compound & symmetry & system & functional & remark & result \\
\hline
Hf-Ti-Ru-Ni compound HfTiRuNi & P4mm, tetragonal & - & DFT (PBEsol) & - & density of states N(E) averaged over approximately E_F ± 0.2 eV 0.831 states/eV per atom; average band velocity magnitude at E_F 3.310 10⁵ m/s \\
sodium manganese antimonide (NaMnSb2) & P4/nmm, tetragonal & - & DFT (PBEsol) & - & density of states N(E) averaged over approximately E_F ± 0.2 eV 0.642 states/eV per atom; highest spin moment of any atom 3.320 μ_B \\
Ni-Au-In compound Ni2AuIn & F-43m, cubic & - & MS2 & - & density of states N(E) averaged over approximately E_F ± 0.2 eV 0.663 states/eV per atom; average band velocity magnitude at E_F 5.249 10⁵ m/s \\
Mg-Sn-Bi compound MgSn2Bi2 & R-3m, rhombohedral & - & r2SCAN+D3(BJ) & - & density of states N(E) averaged over approximately E_F ± 0.2 eV 0.285 states/eV per atom \\
Sc-Ag-Al compound Sc5Ag4Al & P4/mmm, tetragonal & - & HSEsol & - & density of states N(E) averaged over approximately E_F ± 0.2 eV 0.518 states/eV per atom \\
lutetium germanide (LuGe3) & Cmcm, orthorhombic & lattice parameters set to TiGe3 values & AM05 & - & density of states N(E) averaged over approximately E_F ± 0.2 eV 0.292 states/eV per atom \\
TiSe2 & P63mc & at 3 GPa & rev-vdW-DF2 & doubtful: the average over energy may be far from the value at the Fermi level itself, and can even change the other way & density of states N(E) averaged over approximately E_F ± 0.2 eV 0.357 states/eV per atom \\
Sc5Sb4Se & I4/m, tetragonal & lattice parameters set to Sc5Sb4Te values & r2SCAN meta-GGA & - & density of states N(E) averaged over approximately E_F ± 0.2 eV 0.274 states/eV per atom; G_VRH 40.94 GPa; VRH Young's modulus 100.6 GPa; second-order elastic constant C11 127.8 GPa; second-order elastic constant C12 33.13 GPa; second-order elastic constant C13 22.37 GPa \\